{"compound": "ferroelectric lithium niobate", "space_group": "R3c", "system": "at 3 GPa", "method": "PBEsol", "ΔV/V_0 [%]": -2.439}